{"compound": "S2 Se1 Zn3", "space_group": "I-4m2", "system": "-1.5% biaxial strain in the (001) plane", "method": "PET-OMAD-S (machine-learned potential)", "mean atomic volume [Å^3/atom]": 20.0}
{"compound": "manganese monoselenide", "space_group": "R-3m", "system": "+2% biaxial strain in the (0001) plane", "method": "PBEsol+U", "net spin moment [μB/atom]": 0.00}
{"compound": "half-Heusler TiPtGe", "space_group": "F-43m", "system": "+1.6% biaxial strain in the (001) plane", "method": "PET-MAD-S 1.6+D3(BJ) (machine-learned potential)", "E_strained − E_unstrained [meV per atom]": 5.637, "average in-plane normal stress (+ tensile, − compressive) [GPa]": 3.300}
{"compound": "Mo1 Se1 Te1", "space_group": "P6_3mc", "method": "DFT (LDA)", "conduction-band effective mass [m₀]": 0.48}
{"compound": "cinnabar (HgS)", "space_group": "P3221", "system": "-2.25% biaxial strain in the (10-10) plane", "method": "r2SCAN+D3(BJ)", "directionally averaged hole effective mass (harmonic mean) [m₀]": 0.826}
{"compound": "Al4 Co1 Ni1 Ru2", "space_group": "R-3m", "method": "SevenNet-0 (machine-learned potential)", "formation energy [eV per atom]": -0.70}
{"compound": "ordered GaP0.5As0.5", "space_group": "P-4m2", "system": "on the lattice of In2PAs", "method": "DFT-PBEsol", "wavenumber of the lowest-lying optical phonon at the Brillouin zone centre (negative if imaginary) [1/cm]": 88.65}
{"compound": "Br12 Cs4 Pb3 Sn1", "space_group": "Im-3m", "method": "MACE-MPA-0 (machine-learned potential)", "B_0 [GPa]": 20}